Simulation summary

Calculations on CdMnS2 (P3m1) (same cell size and shape as CdZnS2) with PBE+U yield a magnetic moment per atom of 1.25 μ_B/atom.
With optB86b-vdW, we obtain for trigonal Te (P3221) (-0.5% uniaxial strain along [1-100]) (remark: doubtful: so small a gap may close between the k-points) a calculated band gap of 0.02 eV. As measured, unstrained Te (P3121) has a band gap of 0.34 eV (bulk).